DFT results

compound; symmetry; case; method; result
SnV3Br8; R-3m; -; r2SCAN+U+rVV10 shifted to the HSE06 gap; "refractive index at 589 nm (across c) 2.18; refractive index at 589 nm (along c) 2.07"
Sr2ScSbO6; C2/m; 121Sb Mössbauer spectrum; DFT (r2SCAN); "isomer shift against InSb (Sb) 8.66 mm/s; quadrupole coupling (Sb) -0.25 mm/s; field gradient Vzz (Sb) 0.57 ×10²¹ V/m²; field gradient's asymmetry (Sb) 0.59"
La2Rh3PtSi4; P-4m2; -; DFT (r2SCAN); bulk modulus 153 GPa
TiNi9As2; P4/mmm; -; DFT (r2SCAN); "width of hyperbolic range 0.00 eV; mean interband ε2 from 800 to 2500 nm 49"
ZrNb2Al; Cmcm; -; DFT (r2SCAN); "permittivity at 633 nm (ε1) -4.5; permittivity at 633 nm (ε2) 21"
VSbF10; P-1; -; r2SCAN + spin-orbit coupling; "valence spin splitting 0.00 meV; valence spin splitting coefficient α 0.00 eV Å; conduction spin splitting 0.00 meV; conduction spin splitting coefficient α 0.00 eV Å"
C8H12O2; P-1; -; r2SCAN+rVV10; "elastic constant (C24) -2.5 GPa; elastic constant (C25) -1.4 GPa; elastic constant (C26) 2.2 GPa; elastic constant (C34) -2.4 GPa; elastic constant (C35) -5.2 GPa; elastic constant (C36) 1.6 GPa"
Sr2AgSi; R3m; -; r2SCAN+rVV10; mean interband ε2 from 800 to 2500 nm 18
NaMgRhF6; P-31c; -; hybrid DFT (HSE06); "computed least direct gap 4.73 eV; computed band gap with spin-orbit coupling 4.66 eV"
LiV2O6H; C2/c; -; DFT (r2SCAN); "field gradient Vzz (Li) -0.097 ×10²¹ V/m²; field gradient's asymmetry (Li) 0.55; quadrupole coupling size (Li) 0.093 MHz; highest NQR line (Li) 0.049 MHz; field gradient Vzz (V) -3.38 ×10²¹ V/m²; field gradient's asymmetry (V) 0.59"
RbLi6BiO6; R-3m; -; DFT (r2SCAN); energy of formation -1.8 eV per atom
YMg2Sn3; Cmmm; -; DFT (r2SCAN); "wavelength (dip in reflectance) 490 nm; reflectance (dip in reflectance) 58 %"
LaCoNiP2; I-4m2; -; DFT (r2SCAN); "colour CIELAB (L*) 73; colour CIELAB (a*) 5; colour CIELAB (b*) 4; colour CIELAB (C*) 6"
Mn3Pt7; C2/m; -; DFT (r2SCAN); energy of formation -0.5 eV per atom
BaOsO5; Imm2; -; DFT (r2SCAN); "hole mass (along a) 3.6 m_e; hole mass (along b) 7.9 m_e; hole mass (along c) 20 m_e"
Hg3CdH4; Immm; -; r2SCAN+rVV10; "electrons per atom (filled shells, Hg 5d) 10; band centre from the Fermi level (filled shells, Hg 5d) -7.16 eV; electrons per atom (filled shells, Cd 4d) 10; band centre from the Fermi level (filled shells, Cd 4d) -9.50 eV; electrons per atom (filled shells, H 1s) 1.0; band centre from the Fermi level (filled shells, H 1s) -7.36 eV"